At the r2SCAN+U level, AlVBO5 (P21/c) shows a calculated least direct gap of 1.59 eV.
At the DFT-r2SCAN level, Sc₂CSe (R3̄m) shows a bulk modulus of 122 GPa.
At the DFT-r2SCAN level, Co₄MnCe (F4̄3m) shows a calculated band gap of 0.0 eV.
According to r2SCAN+DMFT at 600 K, VTi₃N₅ (Cm) (double counting: following, bands: r2scan, kelvin: 600) has a magnetic ions' share of the states at the poorer edge of the gap by DMFT, taken as 0 if there is no gap or a wide band sets it of 0.00 %.
At the DFT-HSE06 level, GaAg₂IO₆ (R3) shows a calculated least direct gap of 1.72 eV.
At the r2SCAN+DMFT at 600 K with a fixed double counting, paramagnetic level, Bi₃Pd₅Ba (Cmcm) shows a paramagnet's gap by DMFT of 0.0 eV, a mass enhancement by DMFT of 1.02, an electronic heat capacity coefficient γ by DMFT, per formula unit of 9.6 mJ/(mol K²), a largest instantaneous local moment along one axis by DMFT of 0.65 μB and a paramagnet's largest lasting local moment along one axis by DMFT of 0.02 μB.
According to DFT-r2SCAN, Ta₄TiGa₄Sr₇O₂₄ (P1) has an energy of formation of -3.0 eV/atom.
At the r2SCAN+rVV10 level, GeTa₂Te₆ (P1̄) shows a density of 7.60 g/cm³, an energy above competing phases of 49 meV/atom, a cohesive energy of 4.26 eV/atom and a states at Fermi level of 0.08 per eV per atom.
According to r2SCAN+U+rVV10, NiSbO₅P (P1̄) (remark: the magnetic order is undecided) has a net moment of 0.2 μB/atom.
According to PBEsol+DMFT at 600 K with a fixed double counting, paramagnetic, Ti₆CO₂ (P3̄1m) has a paramagnet's gap by DMFT of 0.0 eV, a mass enhancement by DMFT of 1.21, an electronic heat capacity coefficient γ by DMFT, per formula unit of 22.8 mJ/(mol K²), an instantaneous local moment by DMFT of 1.59 μB and a lasting local moment by DMFT of 0.14 μB.
At the DFT-PBEsol level, BePt₄Pd₆Co₄ (I4/mmm) shows a bulk modulus of 229 GPa.
At the DFT-r2SCAN level, MnAg₂BaO₆ (P2₁/m) shows a volume of 17 Å³/atom.
At the rev-vdW-DF2 level, Bi₄PoTe₄Se (R3m) shows a net moment of 0.0 μB/atom.
At the DFT-r2SCAN level, MnW₂B₂ (P4/mbm) shows a net moment of 0.0 μB/atom.
At the r2SCAN+rVV10 level, ZrPrCl₇ (C2/m) shows a density of 3.14 g/cm³ and an energy above competing phases of 44 meV/atom.
According to r2SCAN+rVV10, Al₂Co₅Te₃ (P3̄m1) (remark: the magnetic order is undecided) has a largest atomic moment of 2.11 μB, a magnetisation of 0.23 T and a size of the spin polarisation at Fermi level of 12 %.